| formula | symmetry | case | functional | remark | result |
|---|---|---|---|---|---|
| Mn5Fe5Ga2 | C2/m | - | DFT-PBEsol | doubtful | density of states within about 0.4 eV of the Fermi level 0.944 states/eV per atom; spin polarisation near the Fermi level 4.09 %; shear modulus (Hill average) 114.3 GPa; Young's modulus (Hill average) 287.3 GPa; largest spin moment on one atom 1.840 μB; Poisson's ratio (Hill average) 0.257 |
| CsSrSbBr6(11-20) surface | P312, No. 149 | 11.4 Å slab | vdW-DF2 | doubtful: the cells may differ in a second way, such as a distortion that only some of them made, so their differences needn't come from the stated change | calculated band gap 2.28 eV |
| Ta3WMo2 | P4/mmm, No. 123 | - | SevenNet-0 (machine-learned potential) | - | energy of formation -0.26 eV/atom |
| La3NbO7 | Pnma | Eu substituting for La (6-fold site), 1 in 12 | DFT-r2SCAN | - | net spin moment of the cell 6 μB; largest spin moment on one atom 5.913 μB |